Computed values

* monoclinic HfO2 (P21/c), C on O's site next to W on Hf's site, charge 0, at a 3-fold site of O, C1 symmetry: PBEsol at r2SCAN's lattice carbon–tungsten bond distance in the defect center 1.786 Å